V15W (Cmmm, No. 65) was studied in r2SCAN+D3(BJ)-ATM+SOC, where its density of states within about 0.4 eV of the Fermi level equals 1.540 states/eV per atom.
Within MS1, a neutral selenium vacancy (site 4 of 4) in NbWS2Se2 (P3m1, No. 156) (calculated in a cell of 48 atoms) is found to have a density of states within about 0.4 eV of the Fermi level of 0.283 states/eV per atom.
Within v2-sregTM, Zr4CoPt (P4/mcc, No. 124) is found to have a density of states within about 0.4 eV of the Fermi level of 1.174 states/eV per atom.
Silicon substituting for nitrogen in In5N2As3 (Cm, No. 8) (substituted fraction x = 1/6) was studied in HSE06, where its density of states within about 0.4 eV of the Fermi level equals 0.165 states/eV per atom.
Zn2SeTe (I-42d) was studied in HSE06, where its hole mass (harmonic mean over directions) equals 0.323 m_e.
CaSc2In3(101) surface (P4/mmm, No. 123) (thickness t = 13.6 Å) was studied in r2SCAN, where its work function equals 3.48 eV.
A neutral Se interstitial in ScAgSe2 (R3m) (28-atom cell) was studied in r2SCAN+D3(BJ)-ATM, where its calculated widest gap near the Fermi level equals 1.157 eV and its calculated gap between filled and empty levels equals 1.157 eV.
Nb4Mo3WB4 (Cm) was studied in TM (remark: doubtful: it includes the strain energy of another functional's geometry), where its energy of mixing from NbMoB and NbWB in the Cmcm structure equals -0.542 meV/atom.